| formula | symmetry | system | theory | calculated band gap [eV] |
|---|---|---|---|---|
| MgAs2 | I4122 | - | B1WC | 1.53 |
| W2MoAl | Ama2 | - | optPBE-vdW | 0.00 |
| Ca<sub>2</sub>SiF<sub>8</sub> | C2/m | keeping the Sr<sub>2</sub>SiF<sub>8</sub> lattice | SCAN+rVV10 | 7.37 |
| ordered BeZnSe<sub>0.5</sub>S<sub>1.5</sub> | C2 | - | HSE06 | 3.87 |
| Hf2PbGeO8 | Cmm2 | - | HSE06 | 2.92 |
| In<sub>4</sub>Al<sub>2</sub>PN<sub>5</sub> | P3m1 | - | Hartree-Fock | 2.47 |
| Cd<sub>7</sub>S<sub>4</sub>Se<sub>3</sub> | R3m | - | r2SCAN+D4 | 1.15 |
| Y2ScInN4 | Cmmm | -3% uniaxial strain along [010], other dimensions held | RS-DDH | 1.51 |
| Mg<sub>2</sub>Pd<sub>3</sub>Zn | P4/mmm | - | HSE06 | 0.00 |
| AsP<sub>5</sub> | Cm | - | r2SCANh | 0.74 |
| Hf2WSe2Te4 | P3m1 | - | r2SCAN | 0.00 |
| Rb<sub>3</sub>K<sub>3</sub>OTe<sub>2</sub> | Fmm2 | - | DD-RSH-CAM | 2.94 |
| AgTlSiSe<sub>4</sub> | I-4 | - | HSE06 | 1.57 |
| ordered CaAs<sub>0.5</sub>P<sub>3.5</sub> | P1 | - | r2SCAN | 0.57 |
| Cs<sub>4</sub>Au<sub>2</sub>HCl | P2/m | - | HISS | 3.04 |
| TiAgF<sub>6</sub> | P-1 | - | HISS | 3.88 |